Simulation summary

With TM, we obtain for Mo2NbSiC4 in P3m1 an energy of formation of 0.15 eV/atom.

Calculations on Ti3ScN4 in Pm-3m (cell parameters taken from ScHf3N4) with PBEsol+SOC yield a density of states within about 0.2 eV of the Fermi level of 0.491 states/eV per atom.

Calculations on SrSc3Zn2 in P4/mmm with DFT-r2SCAN (remark: doubtful) yield a Drude plasma energy (along c) of 2.882 eV.

Calculations on Cs2SiH6 in Fm-3m with OFR2 yield a hole mass (harmonic mean over directions) of 1.912 m_e.